Simulation summary

| Formula | Space group | Case | Method | Fundamental gap from one-shot GW on top of HSE06 including spin–orbit effects [eV] | CBM spin splitting (G0W0+SOC, HSE06 starting point) [eV] | Offset of the lowest unoccupied d level above the conduction band edge from HSE06-based G₀W₀ including spin-orbit coupling [eV] |
|---|---|---|---|---|---|---|
| CuMoF5 | P-1, #2 | start: HSE06 | spin-polarised G₀W₀@HSE06 (with r2SCAN+U's spin-orbit coupling added) | 3.77 | 0.00 | 0.00 |
| Rb2Fe2O3 | Cm, #8 | start: HSE06 | spin-polarised G₀W₀@HSE06 (with r2SCAN+U's spin-orbit coupling added) | 3.45 | 0.00 | 1.14 |